Calculated properties

| compound | symmetry | theory | remark | result |
|---|---|---|---|---|
| W3PN2 | R32 | r2SCAN | doubtful: the cell and its end members may not have kept one structure | E_mix (ref. WN and WP, both P-6m2) 249.2 meV atom⁻¹ |
| SrCaRu₂Si₂ | #99 | r2SCAN | - | D(E) averaged from about 0.4 eV below to about 0.4 eV above E_F 0.384 states/eV per atom; maximum phonon frequency at Γ (simulation cell) 390.4 1/cm |
| ScIn₂AlN₄ | #10 | PBEsol | - | transverse acoustic velocity v_T in polycrystalline form 4.204 km s⁻¹; Debye temperature (elastic) 622.3 K |
| Cs₂MgI₃Br | #71 | GW (G0W0 from HSE06) | - | calculated band gap E_g 5.32 eV |
| PdAlSb | F-43m | optPBE-vdW | - | formation energy per atom -0.40 eV per atom |
| Lu2YAlO6 | R-3 | r2SCAN | without LO-TO splitting | highest-frequency Γ mode without LO–TO splitting 670 1/cm |
| CuPS₃ | #136 | PBEsol | - | lowest optical phonon frequency at Γ (imaginary shown as negative) 39.11 1/cm |
| ScV3Ru4 | P4/mmm | optB88-vdW | - | D(E) averaged from about 0.2 eV below to about 0.2 eV above E_F 1.168 states/eV per atom |